{"formula": "an O vacancy with added H near the interface of amorphous Al2O3 on ZnO(11-20)", "case": "0.5 Å into the ZnO from interface 1", "xc": "HSE", "remark": "one site in one model; shallow levels aren't counted; the passivant doesn't stay bonded at the defect; its depth differs with its charge", "energetically favoured charge state with EF at the top of the ZnO valence band [e]": 3, "stable charge state for the Fermi level at the ZnO conduction band minimum [e]": 1}